First-principles data

Within HISS + one-dimensional multiphonon theory with HSE06 coupling, the complex formed by an oxygen vacancy and a germanium substitutional on aluminum in corundum (alumina) (net spin 1 μB at charge -2 and 0 μB at charge -3) (remark: the same atoms are lower as another defect; a lower electronic state was found; such values missed their lab check badly, and real capture can be far faster) is found to have an electron capture cross-section σn at room temperature via direct multiphonon emission, defect charge q = -2 before capture of 1.8e-19 cm².